Formula & Space group & Functional & Cell volume per atom [Å³ per atom] \\
\hline
tetragonal Li3 S8 Sb1 Zn4 & P-4 & DFT-r2SCAN & 20.5 \\
In3GaO6 & R-3 & DFT-r2SCAN & 12.2 \\
monoclinic Se3 Sn2 & C2/m & r2SCAN+rVV10 & 28.2 \\
triclinic Hf7 O16 Sn1 & P1 & DFT-r2SCAN & 11.6 \\